OsTcV₂ (space group Fm3̄m, #225)
functional: r²SCAN
mass density: 11.93 g/cc
E_hull (compound itself excluded from the hull): -15 meV per atom
crystal binding energy relative to isolated atoms: 6.35 eV atom⁻¹
D(EF): 0.76 per eV per atom

ordered Sr₀.₇₅Ca₀.₂₅S (space group Cmmm, #65)
functional: HSE
magnetic moment per atom: 0.00 μB/atom

ε-Cu₃Sn (space group Pmmn, #59), (100)-oriented surface
functional: r²SCAN
specific surface energy: 1.00 J/m²

Cd₂CuGaSe₄ (space group I4̄2m, #121)
functional: an optimally tuned hybrid (PBE-based)
tuned fraction of short-range exact exchange: 32.3 %
Wannier spread Ω of the orbital used for tuning: 2.78 Å²

CaNd5In3 (space group P-62m)
functional: r²SCAN
remark: 4f moments left out
maximum on-site magnetic moment: 0.32 Bohr magnetons
saturation magnetisation μ_0M_s: 0.08 T
absolute value of the spin polarization at EF: 31 %
FM stabilisation energy against the most favourable competing order: 5 meV per magnetic atom

C₄FTh₅ (space group C2/m, #12)
functional: r²SCAN
ΔEf: -0.94 eV atom⁻¹

Ge₂Se₃ (space group R3̄m, #166)
functional: r²SCAN+rVV10
mass density: 5.73 g/cc
E_hull (compound itself excluded from the hull): 75 meV per atom
crystal binding energy relative to isolated atoms: 3.44 eV atom⁻¹
D(EF): 0.44 per eV per atom

BaZnOSe (space group P63mc), (10-10) surface
functional: r²SCAN
VBM depth below vacuum: 4.85 eV

FeHfP (space group Pnma, #62)
functional: r²SCAN+rVV10
ΔEf: -0.98 eV atom⁻¹

Bi₄Sb₃Te (space group Pm, #6)
functional: r²SCAN+rVV10
mass density: 8.43 g/cc
E_hull (compound itself excluded from the hull): 56 meV per atom
crystal binding energy relative to isolated atoms: 2.62 eV atom⁻¹
D(EF): 0.54 per eV per atom

Ag₃Ga₈Y₃ (space group Immm, #71)
functional: GGA-PBEsol
mass density: 7.44 g/cc
E_hull (compound itself excluded from the hull): -7 meV per atom
D(EF): 0.21 per eV per atom

Fe₃IrZr₂ (space group R3̄m, #166), (022̄1)-oriented surface
functional: RPBE
oxygen adsorption energy calculated with the RPBE functional: -2.675 eV